Simulation summary

VNbTi<sub>4</sub>Li<sub>4</sub>F<sub>30</sub> (space group I4<sub>1</sub>/a) by r2SCAN+rVV10 → net magnetization 0.00 μB/atom
NbTa<sub>3</sub>K<sub>4</sub>O<sub>12</sub> (space group R-3m), compare: mixture by PBE → equilibrium volume V<sub>0</sub> (GGA-PBE) 15.18 Å³ per atom, formation energy ΔE<sub>f</sub> at the Perdew–Burke–Ernzerhof level -2.595 eV atom⁻¹